- TaPb3PO8 in No. 160: vdW-DF-cx (remark: doubtful) hole mass (harmonic mean over directions) 2.691 m_e
- hexagonal BN, +3% (0001) biaxial strain: SCAN (remark: doubtful) hole mass (harmonic mean over directions) 1.014 m_e
- zinc-blende BP in F-43m: DFT (PBEsol) hole mass (harmonic mean over directions) 0.279 m_e
- Pb2Cs2Cl3Br3 in No. 115: PBE+D3 hole mass (harmonic mean over directions) 0.144 m_e
- zirconium tin sulfide ZrSn3S8 in No. 166: r²SCAN+D3(BJ)-ATM hole mass (harmonic mean over directions) 0.882 m_e
- sodium lanthanum hafnium oxide NaLaHf2O6 in No. 65: DFT (r2SCAN) (remark: doubtful) hole mass (harmonic mean over directions) 1.571 m_e
- MgGeSb2 in No. 33, -0.5% (001) biaxial strain: DFT (PBEsol) hole mass (harmonic mean over directions) 0.098 m_e, energy relative to the unstrained cell 0.430 meV/atom, mean in-plane stress, positive in tension -0.416 GPa
- indium aluminum oxide InAlO3 in No. 161: DFT (r2SCAN) hole mass (harmonic mean over directions) 2.735 m_e
- WSSe in No. 8, +1.6% biaxial strain parallel to (100), zero out-of-plane strain: GFN1-xTB (tight binding) hole mass (harmonic mean over directions) 0.700 m_e, energy relative to the unstrained cell 6.214 meV/atom, mean in-plane stress, positive in tension 3.361 GPa
- AgSbTi2O6 in No. 146: DFT (r2SCAN) hole mass (harmonic mean over directions) 1.538 m_e
- InGa2Al2N5 in Cm: DFT-LDA (remark: doubtful) hole mass (harmonic mean over directions) 1.017 m_e
- cadmium lead oxide CdPb3O4 in No. 99: PBE+D3(BJ) (remark: doubtful) hole mass (harmonic mean over directions) 0.970 m_e
- AlB5N3P3 in No. 8, -1.6% (001) biaxial strain: GFN1-xTB (tight binding) (remark: doubtful) hole mass (harmonic mean over directions) 0.502 m_e
- RbO4Cl in No. 216, -1.2% (001) biaxial strain: mBJ (remark: doubtful) hole mass (harmonic mean over directions) 5.115 m_e
- Pb2ZrTiO6 in P4/mcc: DFT (PBEsol) hole mass (harmonic mean over directions) 0.465 m_e, energy relative to the I4/m order 13.58 meV/atom
- In3AlP4 in Amm2, +2% uniaxial strain along [010], other dimensions held: DFT (PBE) hole mass (harmonic mean over directions) 0.163 m_e, energy relative to the unstrained cell 3.520 meV/atom, uniaxial stress, positive in tension 2.254 GPa
- 10H-ZnS in P63mc, -1.5% uniaxial strain along [11-20]: DFT-LDA hole mass (harmonic mean over directions) 0.389 m_e [experiment: unstrained ZnS (phase not stated): hole mass 0.58 m_e]
- copper iodide CuI, 2D form: DFT (PBE) (remark: doubtful) hole mass (harmonic mean over directions) 0.792 m_e
- cadmium zinc arsenide CdZnAs4 in No. 22: vdW-DF-cx hole mass (harmonic mean over directions) 0.221 m_e
- GeS, 2D form, -2.4% in-plane biaxial strain: DFT (r2SCAN) hole mass (harmonic mean over directions) 0.607 m_e, energy relative to the unstrained cell 9.069 meV/atom, mean in-plane stress, positive in tension -1.483 N/m
- magnesium aluminum oxide Mg3Al2O6 in No. 160, -1.6% (0001) biaxial strain: r²SCAN+D4 (remark: doubtful) hole mass (harmonic mean over directions) 4.303 m_e
- α-HgS: r²SCAN+D3(BJ) hole mass (harmonic mean over directions) 1.004 m_e
- hafnium zirconium titanium oxide HfZr2TiO8 in No. 8, under 12 GPa: PW91 hole mass (harmonic mean over directions) 2.687 m_e
- PbB2GeO6 in No. 148: DFT (PBE) hole mass (harmonic mean over directions) 1.914 m_e
- titanium tungsten oxide TiWO5 in No. 107: DFT (PBE) (remark: doubtful) hole mass (harmonic mean over directions) 1.423 m_e
- cubic TiPbO3: DFT (r2SCAN) hole mass (harmonic mean over directions) 0.452 m_e, shear modulus (Hill average) 103.0 GPa, Young's modulus (Hill average) 262.3 GPa, elastic constant C11 320.2 GPa, elastic constant C12 128.4 GPa [experiment: C11 234 GPa (cubic paraelectric, 783 K); TiPbO3 (P4mm): Young's modulus 81 GPa (298 K)]
- vacancy-ordered layered perovskite Bi2Cs3Br9: DFT (r2SCAN) hole mass (harmonic mean over directions) 1.256 m_e
- hafnium zirconium sulfide Hf2ZrS6, 2D form: DFT (PBEsol) hole mass (harmonic mean over directions) 0.241 m_e
- gallium aluminum arsenide Ga5AlAs6 in No. 156, -2.4% (0001) biaxial strain: PW91 hole mass (harmonic mean over directions) 0.126 m_e
- lithium tantalum oxide Li5TaO5 in No. 12, +1.6% uniaxial deformation along [100]: optB88-vdW (remark: doubtful) hole mass (harmonic mean over directions) 1.911 m_e
- S in No. 154: DFT (PBE) hole mass (harmonic mean over directions) 1.924 m_e
- lead calcium zirconium oxide PbCaZr2O6 in No. 121: DFT (PBE) hole mass (harmonic mean over directions) 1.418 m_e